Formula & Symmetry & Case & Theory & Remark & Result \\
\hline
clean GaN(10-10) slab & - & band of the antisymmetric C-H stretch of CH3 bonded to N (4 modes per cell) at the reacting site after the step SiMe3(NMe2) → SiMe3* + NMe2*, 1.0 nm² supercell & GGA-PBEsol & the product may have lower forms & intensity-weighted band center in the harmonic approximation 2909 cm-1 \\
silicon carbodiimide nitride & Aea2, no. 41 & point defect $\mathrm{Zr_{Si}}$ & r2SCAN with HSE06 band edges & a charge may not be stable; a further charge may be stable; the carriers may be the host's own & lowest stable charge state q -3 e \\
hydroxylated monoclinic HfO$_2$(-111) surface (2.3 terminal OH/nm², 2.3 bridging OH/nm²) & - & Br atom (in Br2HHfO; bonded to Hf, and to Hf of the surface) of the adsorbed product of the step O-HfBr3* + H2O → O-HfBr2(OH)* + HBr (earlier: HfBr4 binds at O-H and loses Br as HBr), adsorbate coverage of 0.76 per nm² & r2SCAN ΔSCF on r2SCAN+rVV10 geometries & its lab check passed, but had no case like this; the product may have lower forms & Br 3d5/2 core-level binding energy (CLBE, from the surface's pre-adsorption vacuum level, aligned to one measured peak) 73.90 eV \\
bare anatase TiO2(101) & - & C atom (bonded to 2 F and 2 C; one of 4 alike) of intact adsorbed octafluorocyclobutane, coverage 0.86 per nm² & PBEsol ΔSCF on r2SCAN+rVV10 geometries & not checked against measurements & core-level C 1s binding-energy shift (relative to C bonded to 2 F and 2 C in gaseous C4F8) -0.78 eV \\
HF$_2$⁻-induced Ge–Ge cleavage of Ge(GeH$_3$)(OH)$_2$-GeH$_3$ in water (cluster model for Ge) & - & extra explicit waters: 4, etchant: 1 M, mechanism: associative & ωB97M-V/SMD//B3LYP-D4 & this method missed its lab check; the change with temperature is unreliable; ωB97M-V's barriers for Ge and SiGe are far above those from measured etch rates & ΔG‡ at 80 °C (maximum rise in G from the reactants or any prior minimum) 130.1 kJ mol⁻¹; log10 of the Eyring rate constant per bond (s⁻¹) at 80 °C and 1 M etchant -6.4 \\
O monomer on Ni(100) & - & - & RPBE & not checked against measurements & adsorption energy relative to the free atom (negative = bound) -5.202 eV \\
lone Co adatom on the Ir-alloyed Mo(110) surface, with Ir in 25% of top-layer sites & - & - & GGA-PBEsol & the same calculation in r2SCAN+rVV10 missed its lab check on metal adatoms; the added element's arrangement is assumed & adsorption energy relative to the free atom (negative = bound) -5.235 eV \\
4H-SiC(000-1), with one H on each top C atom, after adsorbing 12.2 O per nm² & - & removal of one surface atom as SiO(g), 0.98 nm² cell & rev-vdW-DF2//r2SCAN+rVV10 & not checked against measurements; a rebuilt layer, which a real surface needn't reach; an upper bound; on the hexagonally stacked one of this polytype's two terraces & energy cost of removal at the easiest site found, with any ligands abstracted from the surface 10.85 eV \\
non-crystalline In–Ga–Zn oxide with [In]:[Ga]:[Zn] = 2:1:1 & - & In atom (neighbours O at 2.06 and 2.10 Å; H at 2.04 Å; nearest metal Zn at 3.03 Å; 2.04 Å from the defect) with the most spin in its sphere at an O vacancy holding one H (charge 0; as H on metal; the missing O was bonded to 1 In, 1 Ga and 1 Zn; nearest metals Ga at 1.7 Å, Zn at 1.9 Å, In at 2.5 Å, In at 3.7 Å and In at 3.9 Å) & LAK on r2SCAN geometries & not checked against measurements; a learned potential made the glass; it may ionize in a larger cell; the isotropic part lacks core polarization; this form is never the stable one in HSE06 & ¹¹⁵In isotropic hyperfine coupling constant 7671 MHz; smallest-magnitude eigenvalue of the In-115 hyperfine matrix 7579 MHz; second-strongest principal hyperfine coupling to the indium-115 nucleus 7580 MHz; strongest principal hyperfine coupling to the indium-115 nucleus 7854 MHz \\
In-Zn-O in the amorphous phase (In:Zn at. ratio 1:5) & - & O atom (bonded to 2 In and 2 Zn; 3.28 Å from the defect) at an O vacancy (charge 0; the missing O was bonded to 2 In and 2 Zn; nearest metals Zn at 1.7 Å, In at 1.9 Å, In at 2.3 Å, Zn at 2.3 Å and Zn at 2.9 Å) & LAK on r2SCAN geometries & such values missed their lab check; a learned potential made the glass; it may ionize in a larger cell & C_Q(¹⁷O) -2.61 MHz \\
N-covered Ag(111) at a coverage of 10.4 N atoms/nm², starting from the clean surface & - & removal of one surface atom as Ag(g), surface unit cell of 0.86 nm² & RPBE//r2SCAN+rVV10 & not checked against measurements; a rebuilt layer, which a real surface needn't reach; an upper bound & energy cost of removal at the easiest site found, with any ligands abstracted from the surface 2.54 eV \\
α-cristobalite SiO2(101) with 4.9 OCH3 per nm² & - & etch step (*O)3Si(OCH3) + HCl(g) → (*O)2SiCl(OCH3) + *OH (HCl breaking the Si-O back bond), 1.63 nm² cell & HSE06-D3(BJ)//r2SCAN+rVV10 & r2SCAN+rVV10 missed its lab check on barriers & barrier height ΔE‡ above the adsorbed pre-reaction complex 1.60 eV; E$_{TS}$ (relative to separated reactants) 1.22 eV; E$_a$ (reverse) 0.10 eV; overall forward barrier (maximum energy rise between any two states in reaction order) 1.60 eV \\
substitutional Ta on the Al sublattice at the L12 Al$_3$Sc Σ11[1-10](113) STGB & - & solute at the Al site with the most free volume, 1 atom per 1.11 nm² & r²SCAN & not checked against measurements & ΔE$_{seg}$ from a substitutional site in bulk Al$_3$Sc (negative = attractive) -0.35 eV \\
Al2O3 on Ge(001) & - & O atom (bonded to 2 Al at 1.88 to 1.93 Å and 1 Ge at 1.89 Å; 3.4 Å from the defect's centre; 1.2 Å into the amorphous Al2O3 from the interface) at a Ge dangling bond (backed by three Ge) with N in place of the Ge (charge 0; 1.1 Å into the Ge from the interface) in a stack & r2SCAN ΔSCF on HSE06 geometries & atoms' shifts narrowly missed their lab check; one small model of the interface & oxygen 1s binding energy minus its average over the interior of the amorphous Al$_2$O$_3$ lacking the defect -0.50 eV \\
one P atom on suspended h-BN monolayer with 6 O atoms substituted at the rim of a four-atom vacancy made of one N and its three neighbours & - & - & transition-state theory on r2SCAN+rVV10 & not checked against measurements; the atom probably desorbs more easily than it passes; assumes that the spin changes freely; rough, by a factor of ten or more; no tunnelling & common logarithm of the rate per second of passage over the barrier through the sheet, from where it lands, at 25 °C -22.1; log10 ν₀ for crossing through the sheet from the landing site, 25 °C (ν₀ in s⁻¹) 10.9; common logarithm of the rate per second of passage over the barrier through the sheet, from where it lands, at 400 °C -3.7; log10 ν₀ for crossing through the sheet from the landing site, 400 °C (ν₀ in s⁻¹) 10.9 \\
polar tetragonal (P4mm) PbTiO$_3$(001) slab between the (001) faces of two short-circuited platinum electrodes & - & 17 cation planes, PbO-terminated, fcc Pt strained to the film, abrupt single-domain model, Ba in place of all the outermost cations at the top interface, polarized toward the top interface, planes counted from the interface the polarization points away from & r2SCAN+rVV10 & not checked against measurements & local density of states at the Fermi energy in cation plane 7 6.1e-06 per eV per cation; local density of states at the Fermi energy in cation plane 8 7.7e-06 per eV per cation; local density of states at the Fermi energy in cation plane 9 4.4e-07 per eV per cation; local density of states at the Fermi energy in cation plane 10 2.8e-06 per eV per cation; local density of states at the Fermi energy in cation plane 11 1.1e-06 per eV per cation; local density of states at the Fermi energy in cation plane 12 2.9e-05 per eV per cation \\